Calculations on Pb2Hf7O16 [R-3] with DFT-PBEsol (remark: doubtful) yield a hole mass (harmonic mean over directions) of 1.016 m_e.